CsPdO6Br (P312), +2.25% biaxial strain in the (11-20) plane / HSE06 / computed band gap: 3.2 eV